Simulation summary

r²SCAN+D3(BJ) predicts that an As_Se center (3-fold site) in orthorhombic Sb2Se3 (1 out of 24) has a lattice constant a of 12.13 Å, a lattice constant b of 3.973 Å, a lattice constant c of 11.44 Å, a mean distance from the doped site to its 3 nearest neighbours of 2.695 Å and a change in volume per atom of -0.465 %.

GGA-PBE gives hexagonal Ag1 Cu1 La1 in P-6m2 a lattice constant a of 4.577 Å, a lattice constant c of 3.832 Å, a density of 7.413 g/cm³, a mean distance to the nearest neighbour of 2.850 Å and a shortest distance between two atoms of 2.643 Å.

rVV10 gives trigonal Mo3 Se1 Te7 W1 in P3m1 a lattice constant a of 3.565 Å and a lattice constant c of 28.22 Å.

GGA-PBEsol predicts that Sb substituting for Ge in Cd2SnGeO6 in R3 (1 in 4) has a lattice constant a of 5.465 Å, a lattice constant c of 13.67 Å, a mean distance from the doped site to its 6 nearest neighbours of 2.007 Å and a change in volume per atom of 3.409 %.

GGA-PBEsol gives a Cd_Na center in tetragonal Ga1 Na1 S2 in I-42d (1 out of 8) a lattice constant a of 6.334 Å, a lattice constant c of 9.132 Å, a mean distance from the doped site to its 4 nearest neighbours of 2.669 Å and a change in volume per atom of 0.321 %.

r²SCAN gives an Al_Si center in rhombohedral Ge3 Ru4 Si1 in R3 (1 out of 4) a lattice constant a of 6.839 Å, a lattice constant c of 8.316 Å, a mean distance from the doped site to its 4 nearest neighbours of 2.511 Å and a change in volume per atom of 0.197 %.

GGA-PBEsol gives hcp Fe in P63/mmc a lattice constant a of 2.427 Å, a lattice constant c of 3.840 Å, a density of 9.468 g/cm³, a mean distance to the nearest neighbour of 2.377 Å and a shortest distance between two atoms of 2.377 Å. When Fe (α, bcc, Im-3m) is measured, the density is 7.87 g/cm³ (298 K).

GGA-PBE gives Au substituting for Pd in IrPdGe in P4/nmm (1 in 8) a lattice constant a of 3.932 Å, a lattice constant c of 6.289 Å, a mean distance from the doped site to its nearest neighbour of 2.424 Å and a change in volume per atom of 1.150 %.